Calculated properties

Within r2SCAN+rVV10, H2S adsorbed on Ge(100)-(2×1), with one H on each dimer atom (coverage 0.78 per nm², intact) is found to have a d_min(S_ads···H_surf), nonbonded of 2.84 Å and a maximum adsorption-induced S–H bond length change of 0.003 Å.